DFT results

We ran DFT (PBEsol) on the (110) surface of γ-CuBr in F-43m (3.9 Å film) and found that its surface energy γ is 0.1 J/m2.

We ran DFT (PBE) on a neutral Ga antisite on the Sb site in cubic InGa₃Sb₄ in P4̄3m (supercell size: 32 atoms, reference: pure elements) (remark: doubtful) and found that its formation energy is 0.8 eV.

We ran HSE06@PBE on a (11-20) film of InGaN2 (about 8 Å thick (on the ordered crystal's own axes)) and found that its calculated lowest direct band-gap energy E_dir is 1.779 eV.

We ran DFT (PBEsol) on the (112̄0) face of trigonal SnGe₄C in P3m1 (film thickness 7.7 Å) and found that its WF is 4.2 eV.

We ran DFT-LDA on trigonal SnGe₂SeTe₂ in P3m1 and found that its elastic stiffness c33 is 56.95 GPa, its elastic stiffness c44 is 39.81 GPa, its Poisson's ratio (Voigt–Reuss–Hill average) is 0.220, its longitudinal sound speed in the polycrystalline material is 3.721 km/s, its polycrystalline transverse sound velocity is 2.230 km/s and its elastic Debye temperature θ_D is 247.9 K.

We ran HSE03 on a neutral monovacancy (site 1 of 3) in open-framework silicon (Si24) (simulation box of 60 atoms) (remark: doubtful) and found that its net magnetic moment of the simulation cell (spin only) is 2 Bohr magnetons.

We ran r2SCAN+rVV10 on TaNbAsP in Imm2 (remark: doubtful: it includes the strain energy of another functional's geometry) and found that its E_f is -0.9 eV/atom.

We ran DFT (PBE) on a neutral interstitial O atom in trigonal Mg₃SbBi in P3m1 (biaxial ε_∥ = -0.8% on (0001), 45 atoms/cell) and found that its calculated largest gap near E_F is 0.342 eV and its calculated HOMO-LUMO energy gap ΔE_HL is 0.342 eV.

We ran DFT (PBE) on the (1 0 0) face of monoclinic W₃Ge₂Si₄ in C2/m (film thickness 8.0 Å) and found that its average DOS within approximately ±0.2 eV of the Fermi level is 0.647 states/eV per atom.

We ran PBE+D3(BJ) on a two-dimensional crystal of trigonal VPt₃Se₈ in P3̄m1 (1 monolayer) and found that its E_f is -0.2 eV/atom.

In experiments on the (110) surface of Ta (Im-3m), the work function is 4.8 eV (single crystal, (110) face, linear temperature fit extrapolated to 0 K, thermionic emission). When the (110) surface of Ta in Im-3m (9.3 Å film) is calculated with DFT-LDA, the WF is 5.0 eV.

We ran PBE+D4 on the (1 0 1) face of θ-Al₂Cu in I4/mcm (film thickness 7.6 Å) and found that its WF is 4.5 eV.